Calculated properties

Compound	Symmetry	System	Functional	Electronic density of states near the Fermi level (within about 0.2 eV) [states/eV per atom]
MoPt2-type Pt₂V	Immm	(001) slab, slab thickness = 16.9 Å	r2SCAN+rVV10	0.996